DFT results

1. Hf4InN3 (space group P63/mmc), P substituting for N (site 2 of 2), 1 in 18: DFT (LDA) (remark: doubtful: it includes the strain energy of another functional's geometry) ΔE_sub 3.4 eV
2. BiLuO₄ (space group C2/c), N replacing O (N_O) (3-fold site), substituted fraction x = 1/16: DFT (LDA) (remark: doubtful: it includes the strain energy of another functional's geometry) ΔE_sub 5.1 eV